compound & system & theory & remark & reactant adsorption energy before reaction (negative means binding) [eV] \\
\hline
Si(111) whose top-layer Si atoms each carry one Cl & etch step (*Si)3SiCl + F(g) → Si-F-Si, with the radical bridging the two atoms whose bond has parted (F• breaking the Si-Si back bond), cell area 1.15 nm² & RPBE//r2SCAN+rVV10 & not checked against measurements; the gas has taken charge in one state, which semilocal DFT tends to put too low & -0.54 \\